Si(100)-2×1 surface with one NH2 and one H per dimer and all NH2 groups aligned on one side of the row, reaction N-H* + Si2Cl6 → N-Si(SiCl3)Cl2* + HCl (first ligand exchange; SiCl3 = trichlorosilyl), cell area 1.18 nm²
functional: r2SCAN+rVV10
newly formed Si–N bond distance in the final state: 1.68 Å

a-Si3N4 surface bearing 4.3 NH2 groups and 4.3 NH groups per nm², reaction N-H* + SiMe(NMe2)3 → N-SiMe(NMe2)2* + HNMe2 (SiMe(NMe2)3 = tris(dimethylamino)(methyl)silane), surface cell area 1.16 nm²
functional: r2SCAN+rVV10
remark: its edge-sharing tetrahedra may be unusually reactive; one patch of a glass that a learned potential made; the slab has a lower form
newly formed Si-N bond length in the product: 1.73 Å